α-cristobalite SiO2(101) with 4.9 single silanols per nm², loss peak (mostly the antisymmetric deformation of CH3 bonded to N) in the infrared difference spectrum (after less before, reacting groups only, field normal to the surface, 20 cm-1 line width) of the step O-Hf(C5H5)(NMe2)(OH)* + H2O → O-Hf(C5H5)(OH)2* + HNMe2 (earlier: HfCp(NMe2)3 binds at O-H and loses NMe2 as HNMe2, then H2O replaces the grafted group's NMe2 with OH, releasing HNMe2), 1.6 nm² cell by r2SCAN+rVV10 (remark: not checked against measurements; the product may have lower forms) → infrared intensity lost (per cell, as that of one line of the same height) 2.9 km/mol